Within DD-PBE0 on HSE06 geometries, the complex formed by a substitutional nitrogen atom and oxygen at an interstitial site (N_Ge–O_i) in germanium (at the measured lattice, charge 0, spin 1/2, about C1 symmetry, nucleus: Ge with 4 Ge at 2.45 Å, 4.03 Å from the atom with the most spin, the higher in isotropic coupling's size of 2 such) (remark: the isotropic part lacks core polarization) is found to have a ⁷³Ge Fermi contact hyperfine interaction of -14.8 MHz and a ⁷³Ge dipolar hyperfine constant T (A∥ = a_iso + 2T) of -1.75 MHz.